We ran PET-OMAD-S (machine-learned potential) on La1 Pd4 Zn1 (space group F4̄3m, #216) and found that its elastic stiffness constant C11 is 162.7 GPa, its elastic stiffness constant C12 is 106.3 GPa and its elastic stiffness constant C44 is -5.63 GPa. We ran SevenNet-l3i5 (machine-learned potential) on Ca1 N4 Sr1 Ti2 (space group P4mm, #99) and found that its elastic stiffness constant C11 is 151.5 GPa, its elastic stiffness constant C12 is 159.2 GPa, its elastic stiffness constant C13 is 65.67 GPa, its elastic stiffness constant C33 is 176.7 GPa and its elastic stiffness constant C44 is 44.57 GPa. We ran GGA-PBEsol on F5 Hg1 K2 (space group P4/mmm, #123) (remark: doubtful: the cell is unstable against strain in DFT) and found that its elastic stiffness constant C11 is 26.08 GPa, its elastic stiffness constant C12 is 6.51 GPa, its elastic stiffness constant C13 is 14.60 GPa, its elastic stiffness constant C33 is 51.49 GPa and its elastic stiffness constant C44 is -39.59 GPa. When Au4 La3 Lu1 O4 (space group I4mm, #107) is calculated with GGA-PBEsol, the elastic stiffness constant C11 is 157.7 GPa, the elastic stiffness constant C12 is 42.07 GPa, the elastic stiffness constant C13 is 60.96 GPa, the elastic stiffness constant C33 is 126.1 GPa and the elastic stiffness constant C44 is -4.13 GPa. When Bi1 Cu1 Se2 (space group R3m, #160) is calculated with GGA-PBEsol, the elastic stiffness constant C11 is 85.68 GPa, the elastic stiffness constant C12 is 43.79 GPa, the elastic stiffness constant C13 is 4.08 GPa, the elastic stiffness constant C33 is 17.89 GPa and the elastic stiffness constant C44 is -1.71 GPa. We ran GGA-PBEsol on YScNb2Ge2 (space group P4mm) (remark: doubtful: the cell is unstable against strain in DFT) and found that its elastic stiffness constant C11 is 111.9 GPa, its elastic stiffness constant C12 is 157.7 GPa, its elastic stiffness constant C13 is 70.65 GPa, its elastic stiffness constant C33 is 207.6 GPa and its elastic stiffness constant C44 is 62.79 GPa. We ran GGA-PBEsol on Al3 B1 In1 N5 (space group R3m, #160) (remark: doubtful: the cell is unstable against strain in DFT) and found that its elastic stiffness constant C11 is 201.7 GPa, its elastic stiffness constant C12 is 242.0 GPa, its elastic stiffness constant C13 is 97.96 GPa, its elastic stiffness constant C33 is 483.9 GPa and its elastic stiffness constant C44 is 73.54 GPa. When AgLiSn2Br6 (space group R3) is calculated with PET-OMat-S (machine-learned potential), the elastic stiffness constant C11 is 17.76 GPa, the elastic stiffness constant C12 is 12.17 GPa, the elastic stiffness constant C13 is 7.09 GPa, the elastic stiffness constant C33 is 16.55 GPa and the elastic stiffness constant C44 is 2.91 GPa.